When the vacancy-oxygen pair (Va_Si–O_i) in diamond cubic Si (charge +1, spin 1/2, about C2v symmetry, nucleus: Si with 4 Si at 2.36 Å, 5.74 Å from the atom with the most spin, mean of 4 alike) is calculated with PBEsol on HSE06 geometries (remark: another electronic state than HSE06's), the spin density integrated over the atom's Voronoi cell is 0.008 electrons.
We ran r2SCAN on HSE06 geometries on interstitial W in 4H-SiC (P63mc) (4H polytype, charge +1, spin 1/2, about C3v symmetry, nucleus: C with 4 Si at 1.88 to 2.00 Å and 1 W at 2.31 Å, 2.31 Å from the atom with the most spin, mean of 3 alike) and found that its spin density integrated over the atom's Voronoi cell is 0.008 electrons.